DFT results

tetragonal Ru₂Ge₃ was studied in PBE, where its theoretical direct band gap equals 0.315 eV. As measured, it has a band gap of 0.34 eV (tetragonal (high-temperature), high-temperature phase, from resistivity, resistivity vs temperature).

Mg₄TeSeS₂ (Cm) was studied in HSE06, where its theoretical direct band gap equals 2.891 eV.

Within LDA (VWN), CaZrO₃ (P3m1) (-2% biaxial strain parallel to (0001)) is found to have a theoretical direct band gap of 3.537 eV.

Within PBE, YSc2AlN4 (I-4m2) is found to have a theoretical direct band gap of 0.396 eV.

ZrSSe (P3m1) was studied in TPSS, where its theoretical direct band gap equals 1.286 eV.

Within HSE03, BaCaTi₂O₆ (P4mm) (fixed BaSrTi₂O₆ cell) is found to have a theoretical direct band gap of 3.247 eV.

PbCdS₂ (I4/mcm) (P = 4.5 GPa) was studied in PBE (remark: doubtful: the gap is so narrow that the bands may be crossed or inverted), where its theoretical direct band gap equals 0.035 eV.

beta-Mg₃As₂ (P-3m1) was studied in LDA, where its theoretical direct band gap equals 0.819 eV. As measured, Mg3As2 (cubic, Ia-3) has a band gap of 2.6 eV.

Al₂PAs (R3m) (uniaxial strain ∥ [0001]: -3%) was studied in GW (G₀W₀@PBE), where its theoretical direct band gap equals 2.773 eV.

Within HSE06@PBE, BaSnO₃ (Imma) (uniaxial strain ∥ [001]: +0.8%) is found to have a theoretical direct band gap of 2.469 eV. When unstrained BaSnO3 (Pm-3m) is measured, the smallest direct gap is 3.5 eV (single crystal, onset of direct absorption, approximate, ellipsometry).

GeSi₅ (Imm2) (uniaxial strain ∥ [001]: +3%) was studied in revPBE, where its theoretical direct band gap equals 1.200 eV.

Within optB88-vdW, HfZrTi₂S₈ (P3m1) (+3% biaxial strain parallel to (0001)) is found to have a theoretical direct band gap of 0.225 eV.